Calculated properties

compound; space group; case; method; remark; mean electron mass [m_e]
monoclinic CdBH₅; #15; under biaxial strain of -1.5% in the (001) plane, other dimensions fixed; SOGGA; -; 0.58
monoclinic C₁₈H₈N₄O₂; #12; +1% axial strain in the [100] direction; r2SCAN+D3(BJ)-ATM; doubtful; 1.48
rhombohedral Al₄Sc₂InN₇; #160; ε_biax = +1% in the (0001) plane; DFT (r2SCAN); -; 0.40
tetragonal carbon ditelluride; #136; -; optPBE-vdW; -; 0.76